HSE gives Y2ZrSb3 (space group I4/mmm) (remark: doubtful: it includes the strain energy of another functional's geometry) an E_form of -1.14 eV atom⁻¹.

HSE predicts that Pt7Cu5 (space group C2/m, monoclinic) (remark: doubtful: it includes the strain energy of another functional's geometry) has an E_form of -0.14 eV atom⁻¹.